First-principles data

Compound; Space group; System; experimental value; Functional; Remark; Result
IrNiCuAl₃; P4mm; -; -; optB88-vdW; -; computed electronic band gap 0.00 eV
germanium (Ge); -; pressure: 2 GPa; -; MS1; -; computed minimum direct band gap 0.556 eV
Ti₂Ni₂Pd; C2/m; -; -; PET-OMat-S (machine-learned potential); -; "G_H 44.91 GPa; VRH-averaged elastic modulus E 123.0 GPa; maximum phonon frequency at Γ (simulation cell) 274.9 cm^-1; ΔH_mix relative to Ti₂Ni₃ (C2/m) and Ti₂Pd₃ (C2/m) 24.19 meV/atom; Poisson's ratio (Hill) 0.370; polycrystalline longitudinal elastic wave velocity v_l 5.302 km/s"
Rb2GaF5; P4/mmm; -; -; AK13; -; "mean electronic dielectric constant ε_∞ 1.815; n_∞ (orientational average) 1.347; extraordinary minus ordinary refractive index 0.023"
TiIrPtAu; Pmmm; -; -; r2SCAN meta-GGA; -; mean atomic volume 15.3 Å^3/atom
WC-type TaC; P-6m2; -; -; WC; -; "mean density of states in a window of roughly ±0.2 eV centred on E_F 0.831 states/eV per atom; average Fermi velocity 3.665 10⁵ m/s"
Cs2NaAlBr5F; I4mm; -; -; r2SCAN meta-GGA; doubtful; directionally averaged hole effective mass (harmonic mean) 1.046 m_0
B2 CoFe; -; biaxially strained by -3% in the (111) plane; unstrained CoFe (ordered CsCl type, Pm-3m): ordered moment 3.05 μB (for Fe, approximate); mTASK; -; "mean density of states in a window of roughly ±0.2 eV centred on E_F 0.180 states/eV per atom; average Fermi velocity 10.25 10⁵ m/s; spin polarisation in the vicinity of the Fermi level 26.84 %; largest local spin magnetic moment μ_spin 3.100 Bohr magnetons"
RbVBr₆; C2/m; -; -; N12; -; mean atomic volume 36.1 Å^3/atom
Ag₂CuIn; P4/mmm; -; -; vdW-DF-cx; -; mean atomic volume 17.0 Å^3/atom
YTiCu; P4/nmm; keeping the YScCu lattice; -; HSE06 hybrid DFT; -; "mean density of states in a window of roughly ±0.2 eV centred on E_F 0.696 states/eV per atom; spin polarisation in the vicinity of the Fermi level 14.71 %; largest local spin magnetic moment μ_spin 0.551 Bohr magnetons"
AuCu₂SbS₄; I4̄2m; uniaxial strain ε = -1% along [001]; -; DFT (PBEsol); -; "mean density of states in a window of roughly ±0.2 eV centred on E_F 0.237 states/eV per atom; strain energy 0.210 meV/atom; σ_uniaxial (tensile > 0) -0.376 GPa"
Mg₂CdZn₃O₆; P3m1; -; -; DFT (PBEsol); -; "C13 107.7 GPa; C33 298.8 GPa; C44 63.02 GPa; Poisson's ratio (Hill) 0.312; polycrystalline longitudinal elastic wave velocity v_l 6.527 km/s; shear sound speed (polycrystalline) 3.412 km/s"
BaAg₂Se₂; I4₁/amd; -; -; HSE06 hybrid DFT; -; computed minimum direct band gap 2.856 eV
In₃Al₄P₄As₃; R3m; -; -; HSE06 hybrid DFT; -; computed electronic band gap 1.56 eV
KLiMg₂As₂; P4mm; -; -; r2SCAN meta-GGA; -; mean atomic volume 25.1 Å^3/atom
ZrRuRhGa; F4̄3m; applied [110]–[001] shear of +1.12%; -; BEEF-vdW; -; computed electronic band gap 0.00 eV
SrNiLiGa; R3m; -; -; DFT-LDA; -; "mean density of states in a window of roughly ±0.2 eV centred on E_F 0.676 states/eV per atom; average Fermi velocity 3.916 10⁵ m/s"
Sr₂CdI₆; C2/m; keeping the Sr₂MgI₆ lattice; -; r²SCAN+rVV10; without LO-TO splitting; highest-frequency Γ mode without LO–TO splitting 154 cm^-1
BaSrY₂Se₆; Cm; -; -; r2SCAN meta-GGA; -; static ε_r 12.4
YVO4; I41/amd; +1.5% shear strain between [001] and [100]; -; HISS+SOC; -; lowest Γ-point phonon frequency excluding acoustic modes (imaginary reported as negative) 107.5 cm^-1
Y2ZnSi2; Immm; -; -; vdW-DF3-opt1; -; mean atomic volume 19.8 Å^3/atom
TiZnBi; I4/mmm; -; -; DFT (PBEsol); -; formation energy from the elements -0.20 eV per atom
Zr₄B₂TeSe; P6̄m2; -; -; HSE06 hybrid DFT; -; mean density of states in a window of roughly ±0.2 eV centred on E_F 0.391 states/eV per atom